Calculated properties

Task: estimate the r2SCAN result for Y2ZrO5 (#14).
Answer: optical dielectric constant calculated with r2SCAN 4.21

Q: What does r2SCAN give for CaTi3O7 (#62)?
A: The optical dielectric constant calculated with r2SCAN is 3.73.

Q: What does r2SCAN give for RuC4O4 (#72)?
A: The optical dielectric constant calculated with r2SCAN is 3.57.

Q: What does r2SCAN give for Mg2OS (Pmmn)?
A: The optical dielectric constant calculated with r2SCAN is 4.14.

Q: What does r2SCAN give for HgInPSe (#160)?
A: The optical dielectric constant calculated with r2SCAN is 11.46.

Task: estimate the r2SCAN result for K2ZrTe3 (#14).
Answer: optical dielectric constant calculated with r2SCAN 9.03

Task: estimate the r2SCAN result for Cd4Te3Se (#215).
Answer: optical dielectric constant calculated with r2SCAN 7.32

Task: estimate the r2SCAN result for Pb2TeO5 (#15).
Answer: optical dielectric constant calculated with r2SCAN 5.32

Q: What does r2SCAN give for Sr7W4O19 (#12)?
A: The optical dielectric constant calculated with r2SCAN is 4.27.

Q: What does r2SCAN give for SrHg2Se2S (#36)?
A: The optical dielectric constant calculated with r2SCAN is 7.67.

Q: What does r2SCAN give for KLiCdTe2 (#119)?
A: The optical dielectric constant calculated with r2SCAN is 5.46.

Task: estimate the r2SCAN result for Ag2CdSiS4 (I-42m).
Answer: optical dielectric constant calculated with r2SCAN 5.86

Task: estimate the r2SCAN result for Ba5Sb2O2 (Cc).
Answer: optical dielectric constant calculated with r2SCAN 6.83

Task: estimate the r2SCAN result for cassiterite (SnO2).
Answer: optical dielectric constant calculated with r2SCAN 4.09
As measured, it has an electronic permittivity of 4.1 (approximate value).

Task: estimate the r2SCAN result for CdZnSi2P4 (#82).
Answer: optical dielectric constant calculated with r2SCAN 9.62

Q: What does r2SCAN give for LiYTe2 (#166)?
A: The optical dielectric constant calculated with r2SCAN is 7.33.

Q: What does r2SCAN give for CaHg2Se2S (#36)?
A: The optical dielectric constant calculated with r2SCAN is 6.75.

Task: estimate the r2SCAN result for Ba3Bi2NbO9 (C2/m).
Answer: optical dielectric constant calculated with r2SCAN 6.27

Q: What does r2SCAN give for AlV3O9 (C2/c)?
A: The optical dielectric constant calculated with r2SCAN is 3.71.

Task: estimate the r2SCAN result for YTiNbO6 (P21/c).
Answer: optical dielectric constant calculated with r2SCAN 4.95

Q: What does r2SCAN give for wurtzite-derived Zn3MoN4?
A: The optical dielectric constant calculated with r2SCAN is 7.04.

Task: estimate the r2SCAN result for AgIn5Se4S4 (#111).
Answer: optical dielectric constant calculated with r2SCAN 6.56

Task: estimate the r2SCAN result for Lu3AlO6 (#148).
Answer: optical dielectric constant calculated with r2SCAN 3.72

Task: estimate the r2SCAN result for KAg2AsO4 (#121).
Answer: optical dielectric constant calculated with r2SCAN 3.77